First-principles data

Compound; Method; Minimum adatom–Se distance in the ground-state adsorption geometry [angstrom]; Adatom height at the lowest-energy site, relative to the outermost atom of the clean surface [angstrom]; Bader charge at the most stable site [e]; abs(m_s) of the adatom from Hirshfeld partitioning, lowest-energy adsorption site [Bohr magnetons]
isolated Ag atom adsorbed on 1L-WSe₂ at +3% biaxial strain; r²SCAN+rVV10; 2.87; 2.11; 0.14; 0.52